YbCuAl (P6̄2m)
functional: r2SCAN
energy below which phonons contribute half of the electrical resistivity at 77 K: 10 meV

Sr₂Cu₂Zn (Immm)
functional: r2SCAN
energy below which phonons contribute half of the electrical resistivity at 77 K: 8.4 meV

SnTaS₂ (P6₃/mmc)
functional: PBEsol+SOC
energy below which phonons contribute half of the electrical resistivity at 77 K: 9.4 meV

Ti₆CN (P3̄1c)
functional: r2SCAN
energy below which phonons contribute half of the electrical resistivity at 77 K: 18 meV

Er₄YAl₁₅ (R3̄m)
functional: r2SCAN
energy below which phonons contribute half of the electrical resistivity at 77 K: 15 meV

Cu₂Al₃ (P3̄m1)
functional: r2SCAN
energy below which phonons contribute half of the electrical resistivity at 77 K: 16 meV

HfTi₂O (Cmmm)
functional: PBEsol+SOC
energy below which phonons contribute half of the electrical resistivity at 77 K: 18 meV

CsCl-type ZrZn
functional: r2SCAN
energy below which phonons contribute half of the electrical resistivity at 77 K: 12 meV

Sr₃Ir₄Ga₄ (I4̄3m)
functional: r2SCAN
energy below which phonons contribute half of the electrical resistivity at 77 K: 11 meV

Y₂Cu₂Te (P6̄m2)
functional: r2SCAN
energy below which phonons contribute half of the electrical resistivity at 77 K: 9.8 meV

Y4Ga6Al7 (Im-3m)
functional: r2SCAN
energy below which phonons contribute half of the electrical resistivity at 77 K: 13 meV

Zr₃Ni₄Ge₄ (Immm)
functional: r2SCAN
energy below which phonons contribute half of the electrical resistivity at 77 K: 16 meV

Sc₃Se₄ (Cmmm)
functional: r2SCAN
energy below which phonons contribute half of the electrical resistivity at 77 K: 20 meV

TiTe4 (P4/mcc)
functional: r2SCAN
energy below which phonons contribute half of the electrical resistivity at 77 K: 8.6 meV

CuAgAu₂ (P4/mmm)
functional: PBEsol+SOC
energy below which phonons contribute half of the electrical resistivity at 77 K: 9.9 meV

YRhSn (P6̄2m)
functional: PBEsol+SOC
energy below which phonons contribute half of the electrical resistivity at 77 K: 4.6 meV

HoNiAl (P6̄2m)
functional: r2SCAN
energy below which phonons contribute half of the electrical resistivity at 77 K: 11 meV

Y₃Rh₂PdSn₃ (P6̄2m)
functional: r2SCAN
energy below which phonons contribute half of the electrical resistivity at 77 K: 10 meV

HfCu2P2 (P-3m1)
functional: r2SCAN
energy below which phonons contribute half of the electrical resistivity at 77 K: 14 meV

Dy5Ni2Sb (I4/mcm)
functional: r2SCAN
energy below which phonons contribute half of the electrical resistivity at 77 K: 5.5 meV

Mo₆AlGe (Pm3̄)
functional: r2SCAN
energy below which phonons contribute half of the electrical resistivity at 77 K: 21 meV

Ho₂Pd₂Pb (P4/mbm)
functional: r2SCAN
energy below which phonons contribute half of the electrical resistivity at 77 K: 8.3 meV

YRh2Si2 (I4/mmm)
functional: r2SCAN
energy below which phonons contribute half of the electrical resistivity at 77 K: 17 meV

BaNi₂P₂ (I4/mmm)
functional: r2SCAN
energy below which phonons contribute half of the electrical resistivity at 77 K: 12 meV

Y₄AsPSe₂ (P2/m)
functional: r2SCAN
energy below which phonons contribute half of the electrical resistivity at 77 K: 16 meV

Re3As7 (Im-3m)
functional: r2SCAN
energy below which phonons contribute half of the electrical resistivity at 77 K: 13 meV

LiPtGa₂ (Fm3̄m)
functional: PBEsol+SOC
energy below which phonons contribute half of the electrical resistivity at 77 K: 8.1 meV

C14 MgIr₂
functional: r2SCAN
energy below which phonons contribute half of the electrical resistivity at 77 K: 11 meV

LaPd6Si4 (P-6m2)
functional: r2SCAN
energy below which phonons contribute half of the electrical resistivity at 77 K: 12 meV

Ca4PtZn3 (Pmm2)
functional: PBEsol+SOC
energy below which phonons contribute half of the electrical resistivity at 77 K: 9.5 meV

TiTa₃C₄ (Pm3̄m)
functional: PBEsol+SOC
energy below which phonons contribute half of the electrical resistivity at 77 K: 16 meV

BaRh₃Ga₂ (P6/mmm)
functional: r2SCAN
energy below which phonons contribute half of the electrical resistivity at 77 K: 10 meV